Simulation summary

zircon (ZrSiO4), boron dopant on an oxygen site (B(O)) by r2SCAN meta-GGA → shortest B–O separation, defect charge +5 1.47 Å, displacement of B from the lattice site in charge state +5 1.87 Å, shortest B–O separation, defect charge +2 1.49 Å, displacement of B from the lattice site in charge state +2 1.47 Å, shortest B–O separation, defect charge +1 1.57 Å, displacement of B from the lattice site in charge state +1 1.29 Å